Calculated properties

HSE06 run on rocksalt SnTe (Fm-3m), (110) surface plane, 11.3 Å slab (remark: doubtful: the step to a band edge, which was taken from another method's bands, may not hold here) finished: work function φ = 4.43 eV [experimental value: SnTe (Fm-3m): work function = 5.1 eV (8e+20 carriers per cm³, p-type, from Al-Al2O3-SnTe junction, tunnelling)]